{"compound": "rhombohedral NiCaF6", "space_group": "R-3", "method": "r2SCAN+U", "shear modulus [GPa]": 18.9, "Young's modulus [GPa]": 46.3, "Poisson ratio": 0.22, "density [g/cm³]": 3.46, "hydrostatic bulk modulus [GPa]": 26.3, "universal anisotropy index": 7.0}
{"compound": "Np2Br3Cl3", "space_group": "P-6", "method": "HSE06 hybrid DFT", "calculated band gap [eV]": 3.68}
{"compound": "C20H24CdCl2N8", "space_group": "P-1", "method": "HSE06 hybrid DFT", "calculated least direct gap [eV]": 3.78, "calculated band gap with spin-orbit coupling [eV]": 3.77}
{"compound": "Ba2CeZrS6", "space_group": "P21/c", "method": "r2SCAN+rVV10", "mean Bader basin volume (Ba) [Å³]": 27.0, "mean Bader basin volume (Ce) [Å³]": 18.0, "mean Bader basin volume (Zr) [Å³]": 12.4, "mean Bader basin volume (S) [Å³]": 30.2}
{"compound": "tetragonal C16H24AgKN4O12", "space_group": "I4/m", "method": "r2SCAN+rVV10", "field gradient Vzz (N) [×10²¹ V/m²]": -4.16, "field gradient's asymmetry (N)": 0.21, "quadrupole coupling size (N) [MHz]": 2.05, "highest NQR line (N) [MHz]": 1.65}
{"compound": "orthorhombic BiAuAg14", "space_group": "Amm2", "method": "r2SCAN meta-GGA", "field gradient Vzz (Bi) [×10²¹ V/m²]": 13.6, "field gradient's asymmetry (Bi)": 0.37, "quadrupole coupling size (Bi) [MHz]": 139, "highest NQR line (Bi) [MHz]": 22.9}
{"compound": "orthorhombic Zn4PtRhLa2", "space_group": "Amm2", "method": "r2SCAN meta-GGA", "remark": "metallic, and in good metals electrons carry most of the heat", "bulk over shear modulus": 3.40, "longitudinal sound speed [km/s]": 3.51, "transverse sound speed [km/s]": 1.61, "mean sound speed [km/s]": 1.82, "Debye temperature [K]": 199, "minimum lattice thermal conductivity [W/(m K)]": 0.51}
{"compound": "monoclinic Ga3Mo4Ti2C3", "space_group": "C2/c", "method": "r2SCAN meta-GGA", "nearest neighbours (Mo–C) [Å]": 2.10, "nearest neighbours (Ti–C) [Å]": 2.11, "nearest neighbours (Mo–Ga) [Å]": 2.75}